First-principles data

Crystal  Space group  Functional  Remark  Excess enthalpy over a mechanical mixture of I4mm AuAg2In2 and I4mm AuAg2Sn2 [meV/atom]
AuAg2InSn  Fmm2  DFT (r2SCAN)  doubtful: the cell and its end members may not have kept one structure  26.38